{"formula": "bimolecular surface reaction of MoOCl3 and AlH3 adsorbates to AlH3Cl and MoOCl2 adsorbates on the (110) face of molybdenum", "xc": "r2SCAN+rVV10//rev-vdW-DF2", "remark": "the same calculation in rev-vdW-DF2 missed its lab check; only an estimate, as no saddle converged; further bonds break past the saddle", "E_a relative to separately adsorbed reactants [eV]": 0.95}
{"formula": "reaction Ru(CH3)Cp(CO)2* + O* → Ru(cyclo[CCHCHCHCH])(CH3)(CO)2* + OH* on Ru(0001)", "xc": "RPBE//rev-vdW-DF2", "E_a relative to separately adsorbed reactants [eV]": 1.36}